Q: What does r²SCAN+rVV10 give for monolayer ZrSe3 on TaN(110) (remark: the sheet didn't stay whole)?
A: The unrelaxed separation energy per unit area is 4.471 J/m², the vertical separation d$_{z}$ at the interface is 2.148 Å, the work function Φ of the contact is 4.393 eV and the E$_{vac}$(with sheet) − E$_{vac}$(without sheet) is 0.501 eV.

Q: What does r²SCAN+rVV10 give for monolayer GaTe on In(001)?
A: The unrelaxed separation energy per unit area is 0.308 J/m², the vertical separation d$_{z}$ at the interface is 3.459 Å, the work function Φ of the contact is 4.037 eV and the E$_{vac}$(with sheet) − E$_{vac}$(without sheet) is -0.047 eV.